formula  case  method  remark  adsorbate binding energy Eb (more negative = stronger binding) [eV]
α-quartz SiO2(0001) with 9.7 F per nm² and adsorbed HF  undissociated, 0.70 molecules/nm²  HSE06-D3//r²SCAN+rVV10  not checked against measurements  -0.23
adsorbed CF on unpassivated Si(100) with a p(2×2) buckled-dimer reconstruction  undissociated, 0.85 molecules/nm²  RPBE-D3//r²SCAN+rVV10  the same calculation in r2SCAN+rVV10 missed its lab check; at best metastable, as a reacted form is lower in r2SCAN+rVV10  -3.11
SiMeCl3 adsorbed on fluorinated α-Al2O3(0001), with 15.3 bridging F per nm²  coverage 0.73 per nm², intact  rev-vdW-DF2//r²SCAN+rVV10  not checked against measurements  -0.29
adsorption structure of ZrCl4 on bare, non-hydroxylated m-HfO2(001)  undissociated, 0.95 molecules/nm²  RPBE-D3//r²SCAN+rVV10  not checked against measurements; partly dissociated, with a bond stretched by over 18%; the surface is metastable, as it has a lower form; a bond of the surface opens  -3.06